DFT results

With PET-MAD-S 1.6+D3(BJ) (machine-learned potential), we obtain for SnPbK₂As₂ (space group No. 156) (remark: without LO-TO splitting) a maximum zone-center phonon frequency (no LO-TO splitting) of 207 cm⁻¹.
With GGA-PBEsol, we obtain for NiRh₂Ge (space group No. 225) (remark: without LO-TO splitting) a maximum zone-center phonon frequency (no LO-TO splitting) of 231 cm⁻¹.
With GGA-PBEsol, we obtain for W₂VGeSi₅ (space group No. 107) (remark: without LO-TO splitting) a maximum zone-center phonon frequency (no LO-TO splitting) of 428 cm⁻¹.
Calculations on TiZrTe₃ (space group No. 11) with GGA-PBEsol (remark: without LO-TO splitting) yield a maximum zone-center phonon frequency (no LO-TO splitting) of 276 cm⁻¹.
Calculations on AgLaBaS₃ (space group No. 11) with MACE-MPA-0 (machine-learned potential) (remark: without LO-TO splitting) yield a maximum zone-center phonon frequency (no LO-TO splitting) of 269 cm⁻¹.
Calculations on Ga₆NiLa₂ (space group No. 225) with GGA-PBEsol (remark: without LO-TO splitting) yield a maximum zone-center phonon frequency (no LO-TO splitting) of 200 cm⁻¹.
Calculations on ZnBeTe₂ (space group No. 8) with MACE-MPA-0 (machine-learned potential) (remark: without LO-TO splitting) yield a maximum zone-center phonon frequency (no LO-TO splitting) of 480 cm⁻¹.
Calculations on ZrPd2Au (space group I4/mmm) with GGA-PBEsol (remark: without LO-TO splitting) yield a maximum zone-center phonon frequency (no LO-TO splitting) of 182 cm⁻¹.
Calculations on AgPt₂Mg₆ (space group No. 164) with SevenNet-0 (machine-learned potential) (remark: without LO-TO splitting) yield a maximum zone-center phonon frequency (no LO-TO splitting) of 277 cm⁻¹.
Calculations on V2TaNb2C5 (space group C2/m) with GGA-PBEsol (remark: without LO-TO splitting) yield a maximum zone-center phonon frequency (no LO-TO splitting) of 752 cm⁻¹.
Calculations on BaScTe3 (space group C2/m) with PET-OMAD-S+D3(BJ) (machine-learned potential) (remark: without LO-TO splitting) yield a maximum zone-center phonon frequency (no LO-TO splitting) of 245 cm⁻¹.
Calculations on TiMgLi₂O₄ (space group No. 119) with rigid-ion Morse (force field) (remark: without LO-TO splitting) yield a maximum zone-center phonon frequency (no LO-TO splitting) of 706 cm⁻¹.
With r²SCAN, we obtain for Sc₅AsSe₄ (space group No. 71) (remark: without LO-TO splitting) a maximum zone-center phonon frequency (no LO-TO splitting) of 256 cm⁻¹.
Calculations on Al₄Cr₃ (space group No. 139) with GGA-PBEsol (remark: without LO-TO splitting) yield a maximum zone-center phonon frequency (no LO-TO splitting) of 402 cm⁻¹.
Calculations on Mo₈Ta₃ (space group No. 12) with GGA-PBEsol (remark: without LO-TO splitting) yield a maximum zone-center phonon frequency (no LO-TO splitting) of 260 cm⁻¹.
Calculations on Ga₃In (space group No. 139) with GGA-PBEsol (remark: without LO-TO splitting) yield a maximum zone-center phonon frequency (no LO-TO splitting) of 151 cm⁻¹.
With r²SCAN, we obtain for TaAu5 (space group Amm2) (remark: without LO-TO splitting) a maximum zone-center phonon frequency (no LO-TO splitting) of 145 cm⁻¹.
With GGA-PBEsol, we obtain for Co2Ni2Cu (space group P-3m1) (remark: without LO-TO splitting) a maximum zone-center phonon frequency (no LO-TO splitting) of 316 cm⁻¹.
Calculations on La2RhAl4Ge2 (space group I4/mmm) with PET-OMAD-S (machine-learned potential) (remark: without LO-TO splitting) yield a maximum zone-center phonon frequency (no LO-TO splitting) of 358 cm⁻¹.
Calculations on AuMgCa₂ (space group No. 123) with GGA-PBEsol (remark: without LO-TO splitting) yield a maximum zone-center phonon frequency (no LO-TO splitting) of 191 cm⁻¹.
With PET-OMat-S (machine-learned potential), we obtain for TiCu2 (space group P63/mmc) (remark: without LO-TO splitting) a maximum zone-center phonon frequency (no LO-TO splitting) of 331 cm⁻¹.
With EAM (force field), we obtain for Al₃PdZr₂ (space group No. 194) (remark: doubtful: it relaxed to a cell whose proportions differ from the given one's by over 8%; without LO-TO splitting) a maximum zone-center phonon frequency (no LO-TO splitting) of 382 cm⁻¹.
Calculations on TiCoPtGa (space group I-4m2) with GGA-PBEsol (remark: without LO-TO splitting) yield a maximum zone-center phonon frequency (no LO-TO splitting) of 287 cm⁻¹.
Calculations on BaH₂TeO₂F₄ (space group No. 31) with SevenNet-0 (machine-learned potential) (remark: without LO-TO splitting) yield a maximum zone-center phonon frequency (no LO-TO splitting) of 3436 cm⁻¹.